Calculated properties

| formula | symmetry | functional | remark | result |
|---|---|---|---|---|
| tetragonal TaHfCN | P4/mmm, tetragonal | PBEsol | - | phonon contribution to the resistivity at T = 300 K along the best-conducting axis 15.00 uOhm cm; ratio of the largest to the smallest principal resistivity 1.03; resistivity of a square wire of width 8 nm at 300 K 21.1 uOhm cm |
| CdSnTeO6 | P312 | r2SCAN | - | electronic dielectric permittivity ε_el (r2SCAN meta-GGA) 3.78 |
| CuCdSb | F-43m | PBEsol with the coupling to phonons | - | Sommerfeld coefficient 2.76 mJ/(mol K²) |
| cubic Zr3UC4 | Pm-3m, cubic | r2SCAN | the magnetic order is undecided | magnetization M 0.00 Bohr magnetons per atom |
| tetragonal LuOCl (lutetium oxychloride) | P4/nmm, tetragonal | HSE06 | - | calculated energy band gap 6.48 eV |
| Li2PoCl6 | P-31m | r2SCAN | - | volume per atom 23.2 Å³ per atom |
| tetragonal BaS3 (barium trisulfide) | P-42_1m, tetragonal | r²SCAN+rVV10 | - | wavenumber of the lowest optical phonon at the Γ point 76 cm-1; highest Γ-point phonon frequency including LO–TO splitting 473 cm-1 |
| cubic Zn4TeO7 | F-43m, cubic | HSE06 | - | volume per atom 13.1 Å³ per atom |